Calculated properties

thermal ALD of Pt on Pt(111) from Pt(MeCp)(CH3)3, then NH3, then H2, doses: 10 Pa for 2 s then 100 Pa for 10 s then 100 Pa for 10 s, with 5 s purges by a mean-field microkinetic model on rev-vdW-DF2 (worse than guessing on published processes) (remark: this model missed its lab check; the model has no sink for the precursor's carbon, so any that stays limits growth; self-limited growth) → net Pt growth per cycle at 400 °C 2.4 atoms/nm²